DFT results

formula & symmetry & method & volumetric mass density [g cm⁻³] & E_hull (compound itself excluded from the hull) [meV/atom] \\
\hline
RbOH·H2O & No. 36 & rev-vdW-DF2 & 2.89 & -47 \\